Simulation summary

Mn3Rh3S8 [R-3m, No. 166] was studied in r2SCAN+rVV10, where its density equals 4.85 g/cm³, its energy above competing phases equals 18 meV/atom, its cohesive energy equals 4.56 eV/atom and its states at Fermi level equals 0.22 per eV per atom.
LuMg3 [Fm-3m, No. 225] was studied in r²SCAN, where its density equals 4.35 g/cm³, its energy above competing phases equals 10 meV/atom, its cohesive energy equals 2.39 eV/atom and its states at Fermi level equals 0.47 per eV per atom.
Na2MgH4 [Cmce, No. 64] was studied in r²SCAN, where its computed band gap equals 4.12 eV.
Within GGA-PBE, FeBe3 [P63/mmc, No. 194] is found to have a volume of 8.4 Å³ per atom.